DFT results

Crystal	Symmetry	System	Method	Near-Fermi-level density of states (DOS, window half-width ≈ 0.4 eV) [states/eV per atom]
CaIrSn	P31m, No. 157	V_{Sn} (q = 0) defect, 27-atom simulation cell	revTPSS	0.468